First-principles data

Ti3V2C5, (010)-oriented film, ≈8-Å-thick layer by PBEsol → electronic density of states near the Fermi level (within about 0.2 eV) 0.267 states/eV per atom
tetragonal LaRhNiP2 in No. 129, (100) surface plane, thickness t = 12.2 Å by HSE06 → electronic density of states near the Fermi level (within about 0.2 eV) 0.261 states/eV per atom